{"compound": "W", "space_group": "Im-3m, #229", "method": "PBEsol + non-self-consistent spin-orbit coupling on rescaled r²SCAN geometries", "remark": "not checked against measurements", "bulk ballistic conductance per area at 300 K (along [011]) [×10¹⁵ S/m²]": 0.824}
{"compound": "a-HfO₂ slab with 6.7 surface OH per nm²", "system": "reaction O-[C3H9Si]* + HfCl4 → O-HfCl3* + [C3H9Si]Cl at a full inhibitor layer of (dimethylamino)trimethylsilane (bound by SiMe3(NMe2) + H* → SiC3H9* + C2H7N; 2.5 per nm²), less one molecule per cell,, slab cell with a surface area of 1.19 nm²", "method": "HSE06-D3(BJ)//r²SCAN+rVV10", "remark": "not checked against measurements; one patch of a glass that a learned potential made", "transition-state energy (relative to the separated reactants) [eV]": -0.28, "activation barrier (from the adsorbed state) [eV]": 2.43, "reaction energy (from the separated reactants to the adsorbed products) [eV]": -1.44, "reaction energy (from the separated reactants to the separated products) [eV]": -0.61}
{"compound": "reaction Ru(EtCp)2* → Ru(EtCp)* + (EtCp)* on Ru(10-15) precovered with 1.2 (EtCp) per nm²", "system": "lateral cell area: 1.69 nm²", "method": "RPBE//rev-vdW-DF2", "remark": "an adsorbed state may be short-lived; the reactant is unbound in this method, so this means little; the top lies below the separated reactants or products", "activation barrier from the adsorbed reactant [eV]": -0.20}
{"compound": "alpha-GaN", "system": "substitutional antimony impurity at the nitrogen site, most stable configuration of each charge state", "method": "hybrid DFT (HSE06)", "remark": "the spin is unsure; not checked against measurements", "relaxation volume (charge +2, Fermi level at the valence band top) [Å³]": 23.5, "relaxation volume (charge +2, Fermi level at the conduction band bottom) [Å³]": 35.7, "slope of the formation energy with tensile biaxial strain in the (001) plane (charge +2, Fermi level at the valence band top) [meV/%]": -400, "slope of the formation energy with tensile strain under uniaxial stress along [100] (charge +2, Fermi level at the valence band top) [meV/%]": -136}
{"compound": "Al(C₂H₅)₃Cl* dissociation into Al(C₂H₅)₂Cl* and C₂H₅* on the Al/Co-terminated CoAl(110) surface", "method": "rev-vdW-DF2", "remark": "this method missed its lab check; close to its periodic image, so may depend on the cell's size; the barrier may be too low, as DFT didn't follow the whole path", "activation barrier from the adsorbed reactant [eV]": 0.08}
{"compound": "fcc Ir", "space_group": "Fm-3m", "system": "Pd migration by the vacancy mechanism, path: the lowest for long-range travel, on Ir's site, paired with a vacancy of Ir", "method": "RPBE", "remark": "the same calculation in PBEsol missed its lab check", "lowest principal value of the saddle's elastic dipole less the ground state's orientation average (positive if it expands the crystal) [eV]": -1.4, "middle principal value of the saddle's elastic dipole less the ground state's orientation average (positive if it expands the crystal) [eV]": 5.5, "highest principal value of the saddle's elastic dipole less the ground state's orientation average (positive if it expands the crystal) [eV]": 18.7}
{"compound": "tetragonal Hf₀.₅Zr₀.₅O₂ (P42/nmc) whose cation sites are 6.25% La and 6.25% Al and whose O sites are 3.12% vacant for charge compensation", "system": "cell and ions relaxed to zero stress, single Hf₁₄Zr₁₄La₂Al₂O₆₂ SQS cell", "method": "HSE06 on r²SCAN+rVV10 geometries", "remark": "not checked against measurements; the tetragonal cell is distorted, and is tetragonal only on average", "calculated band gap (counting any defect levels) [eV]": 5.55}
{"compound": "single Cl adatom on a MoS₂ monolayer", "method": "transition-state theory on HSE06//r²SCAN+rVV10", "remark": "the same calculation in r2SCAN+rVV10 missed its lab check on barriers; the prefactor is assumed, and may be tenfold off", "rate per path of hopping in the easiest direction (25 °C) [s⁻¹]": 1.8e+07, "rate per path of hopping in the easiest direction (100 °C) [s⁻¹]": 2.9e+08, "rate per path of hopping in the easiest direction (250 °C) [s⁻¹]": 7.5e+09, "rate per path of hopping in the easiest direction (400 °C) [s⁻¹]": 4.9e+10}
{"compound": "O on an outer site of N in free-standing monolayer WSi2N4", "method": "hybrid DFT (HSE06)", "remark": "such sites, shapes and spins missed their lab check", "net spin moment (charge +1) [μB]": 0.0, "distance from the O atom to its nearest neighbour, Si (charge +1) [Å]": 1.80, "Bader charge of the O atom (charge +1) [e]": -1.70, "net spin moment (charge 0) [μB]": 1, "distance from the O atom to its nearest neighbour, Si (charge 0) [Å]": 1.69, "Bader charge of the O atom (charge 0) [e]": -1.75}
{"compound": "SiO₂/Si(001) (model 2)", "system": "O atom (bonded to 2 Si at 1.63 to 1.66 Å with an angle of 141°; 2.9 Å from the defect's centre; 0.7 Å into the Si from the interface) at interstitial H (charge 0; spin moment 1 μB; 0.1 Å into the Si from the interface) in a stack", "method": "PBEsol ΔSCF on HSE06 geometries", "remark": "atoms' shifts narrowly missed their lab check; one small model of the interface; the mean of any spin-split line; includes this model's interface dipole", "core-level O 1s binding-energy shift (relative to the mean line inside the amorphous SiO2 without the defect) [eV]": -1.25}
{"compound": "a-InGaZnO₄ model prepared by cooling at 270 K/ps", "system": "Zn atom (bonded to 4 O; 3.24 Å from the defect) at interstitial H (charge -1; as a hydroxyl; nearest metals Zn at 2.4 Å, Zn at 2.5 Å, Ga at 2.5 Å, Zn at 2.9 Å and Zn at 3.1 Å)", "method": "LAK on r²SCAN geometries", "remark": "such values missed their lab check; a learned potential made the glass; metals trap two of the electrons, and in HSE06 such forms are almost never as stable as charge +1", "quadrupole coupling C_Q of ⁶⁷Zn [MHz]": 18.1}
{"compound": "glassy SiO₂ of low density", "system": "one Ne atom, lowest-energy interstitial site of one cell, centre 3.07 Å from the nearest pristine host atom, shortest contact with the host Ne···O 3.08 Å", "method": "PBE0-D3(BJ) on r²SCAN+rVV10 geometries", "remark": "not checked against measurements; the glass is a bond-switching model", "solution energy (from the free gas, negative if bound) [eV]": -0.06}
{"compound": "the gas-phase dissociative ionization e⁻ + EtOH → CH2CH2OH + H⁺ + 2 e⁻", "system": "parent molecule: ethanol", "method": "r²SCAN-D4//ωB97X-D3(BJ)", "thermochemical threshold energy at 0 K [eV]": 17.69}
{"compound": "reaction W(NH₂)(g) → W(g) + NH₂(g)", "method": "B2GP-PLYP-D3(BJ)//ωB97X-D3(BJ)", "remark": "not checked against measurements; includes a large, rough spin-orbit shift; a ground state's spin is unsure", "bond dissociation energy at 0 K [eV]": 3.96}
{"compound": "B20 CoSi", "space_group": "P2₁3, #198", "system": "substitutional platinum impurity at the cobalt site", "method": "DFT (r2SCAN)", "remark": "a doubtful electronic state; not checked against measurements", "relaxation volume [Å³]": 7.3, "slope of the formation energy with tensile biaxial strain in the (001) plane [meV/%]": -138, "slope of the formation energy with tensile strain under uniaxial stress along [100] [meV/%]": -50}
{"compound": "interstitial H in amorphous In-Ga-Zn oxide (In:Ga:Zn = 2:1:3)", "system": "162-atom sample no. 1, Fermi level at the conduction band minimum, against ½H2", "method": "DD-PBE0", "remark": "a learned potential made the glass; not checked against measurements; includes a lasting rearrangement of the glass", "formation energy at the most stable site (charge -1, as a hydroxyl beside two trapped electrons) [eV]": 0.11}